First-principles data

- Hg2SeTe [I-42d], (110) surface, 6.7 Å film: MACE-MPA-0 (machine-learned potential) specific surface energy 0.1 J/m2
- InSnSb<sub>2</sub> [R-3m, no. 166], magnesium on the indium site (Mg<sub>In</sub>), 1-in-7 replacement: GGA-PBEsol energy of substitution -0.2 eV